At the WC level, gold (Au) shows a near-Fermi-level density of states (DOS, window half-width ≈ 0.2 eV) of 0.284 states/eV per atom and a Fermi-surface average of v_F of 13.36 10⁵ m/s.

According to mBEEF, ordered HgS0.75Se0.25 (space group I4/mmm, #139) has a near-Fermi-level density of states (DOS, window half-width ≈ 0.2 eV) of 0.450 states/eV per atom.